## BaAlGeF (space group P4/nmm), r2SCAN structure
HSE06 + Boltzmann transport with a constant relaxation time results
remark: the same calculation in r2SCAN missed its lab check on Hall coefficients for a constant mean free path; it may really have a gap in this method; the mean Hall coefficient's sign depends on the scattering that is assumed; may not be converged; so anisotropic that a polycrystal's value can lie far from the mean; numerically unsure, as it hardly conducts in one direction
normal Hall coefficient at 295 K (low field along a, negative for n-type conduction): -52.7 ×10⁻¹⁰ m³/C
RH (ordinary, B → 0, B ∥ c, T = 295 K, negative if electron-like): -39.6 ×10⁻¹⁰ m³/C
ordinary Hall effect (OHE) coefficient averaged over orientations at 295 K (weak field, negative for electrons): -48.3 ×10⁻¹⁰ m³/C